DFT results

Crystal, Case, Method, Remark, ε∞ (E ⊥ c), ion-clamped dielectric constant parallel to c
"wurtzite AlN with 16.7% B on the cation sublattice, the B atoms filling neighboring basal planes in turn", "relaxed lattice, Al40B8N48 simulation cell", LDA, the same calculation in r2SCAN+rVV10 missed its lab check, 4.61, 4.74
wurtzite GaN with 8.33% Lu on the cation sublattice, "(0001) layer biaxially strained by -2%, one Ga44Lu4N48 quasirandom cell, no configurational averaging", LDA, the same calculation in r2SCAN+rVV10 missed its lab check, 5.71, 6.02
wurtzite-type GaN with lithium substituted on 4.17% and hafnium on 8.33% of the cation sites, "stress-free, Ga42Hf4Li2N48 SQS supercell, one configuration", HSE06, the same calculation in r2SCAN+rVV10 missed its lab check, 5.21, 5.37
wurtzite Ga0.75Sc0.25N with 12.5% Lu on the cation sublattice, "stress-free, Ga30Sc12Lu6N48 SQS supercell, one configuration", HSE06, the same calculation in r2SCAN+rVV10 missed its lab check, 5.40, 5.58
wurtzite-type AlN with magnesium substituted on 16.7% and tantalum on 8.33% of the cation sites, "(0001) layer biaxially strained by +3%, one Al36Mg8Ta4N48 quasirandom cell, no configurational averaging", PBEsol, the same calculation in r2SCAN+rVV10 missed its lab check, 5.06, 5.41
"Ca/O co-substituted wurtzite Al0.67Sc0.33N (8.33% of cation sites Ca, 8.33% of anion sites O)", "stress-free, Al28Sc16Ca4N44O4 SQS supercell, one configuration", PBEsol, the same calculation in r2SCAN+rVV10 missed its lab check, 5.38, 5.58
wurtzite-type AlN with magnesium substituted on 12.5% and tungsten on 4.17% of the cation sites, "stress-free, Al40Mg6W2N48 SQS supercell, one configuration", LDA, the same calculation in r2SCAN+rVV10 missed its lab check, 4.86, 5.32
wurtzite Al0.75Sc0.25N with 16.7% In on the cation sublattice, "stress-free, Al28Sc12In8N48 SQS supercell, one configuration", r2SCAN+rVV10, this method missed its lab check, 5.14, 5.38
wurtzite AlN with 33.3% Sc on the cation sublattice, "(0001) layer biaxially strained by +2%, one Al32Sc16N48 quasirandom cell, no configurational averaging", r2SCAN+rVV10, this method missed its lab check, 5.02, 5.30
wurtzite Al0.75Sc0.25N with Gd on 2.08% of the cation sites, "stress-free, one quasi-random Al35Sc12GdN48 cell", HSE06, the same calculation in r2SCAN+rVV10 missed its lab check, 4.67, 4.85
wurtzite GaN with Gd on 16.7% of the cation sites, "(0001) film at 0% biaxial strain, one quasi-random Ga40Gd8N48 cell", PBEsol, the same calculation in r2SCAN+rVV10 missed its lab check, 6.41, 6.53
wurtzite-structure AlN with 18.8% cation-site occupancy by germanium and 6.25% charge-compensating metal-site vacancies, "stress-free, Al36Ge9N48 SQS supercell, one configuration", HSE06, the same calculation in r2SCAN+rVV10 missed its lab check, 4.29, 4.44
hexagonal wurtzite Al0.75Sc0.25N having Mg on 12.5% of its cation sites and compensating vacancies on 4.17% of its N sites, "stress-free, Al30Sc12Mg6N46 SQS supercell, one configuration", r2SCAN+rVV10, this method missed its lab check, 4.93, 5.20
"wurtzite AlN with 8.33% In on the cation sublattice, the In atoms occupying only every other basal plane", "relaxed lattice, Al44In4N48 simulation cell", LDA, the same calculation in r2SCAN+rVV10 missed its lab check, 4.66, 4.88
wurtzite ZnO with 25% Sr on the cation sublattice, "stress-free, Zn36Sr12O48 SQS supercell, one configuration", LDA, the same calculation in r2SCAN+rVV10 missed its lab check, 4.48, 4.51
wurtzite ZnO with Ti on 4.17% of the cation sites and compensating vacancies on 4.17% of the cation sites, "stress-free, one quasi-random Zn44Ti2O48 cell", HSE06, the same calculation in r2SCAN+rVV10 missed its lab check, 3.65, 3.70
wurtzite AlN with Sr on 12.5% of the cation sites and Ge on 12.5% of the cation sites, "stress-free, one quasi-random Al36Sr6Ge6N48 cell", r2SCAN+rVV10, this method missed its lab check, 4.75, 4.83
wurtzite-type GaN with magnesium substituted on 16.7% and zirconium on 16.7% of the cation sites, "(0001) layer biaxially strained by 0%, one Ga32Mg8Zr8N48 quasirandom cell, no configurational averaging", PBEsol, the same calculation in r2SCAN+rVV10 missed its lab check, 6.28, 6.49
wurtzite-structure Zn0.67Mg0.33O with 8.33% cation-site occupancy by lanthanum and 4.17% charge-compensating metal-site vacancies, "stress-free, Zn26Mg16La4O48 SQS supercell, one configuration", r²SCAN, the same calculation in r2SCAN+rVV10 missed its lab check, 3.65, 3.73
wurtzite Al0.67Sc0.33N with B on 8.33% of the cation sites, "(0001) film at 0% biaxial strain, one quasi-random Al28Sc16B4N48 cell", r2SCAN+rVV10, this method missed its lab check, 5.12, 5.35
wurtzite GaN with Ca on 8.33% of the cation sites and Hf on 8.33% of the cation sites, "stress-free, one quasi-random Ga40Ca4Hf4N48 cell", LDA, the same calculation in r2SCAN+rVV10 missed its lab check, 6.00, 6.20
wurtzite-type AlN with beryllium substituted on 4.17% and hafnium on 4.17% of the cation sites, "stress-free, Al44Be2Hf2N48 SQS supercell, one configuration", LDA, the same calculation in r2SCAN+rVV10 missed its lab check, 4.63, 4.88
wurtzite AlN with 8.33% Y on the cation sublattice, "(0001) layer biaxially strained by +2%, one Al44Y4N48 quasirandom cell, no configurational averaging", PBEsol, the same calculation in r2SCAN+rVV10 missed its lab check, 4.90, 5.09
wurtzite GaN with 25% Er on the cation sublattice, "stress-free, Ga36Er12N48 SQS supercell, one configuration", PBEsol, the same calculation in r2SCAN+rVV10 missed its lab check, 6.36, 6.49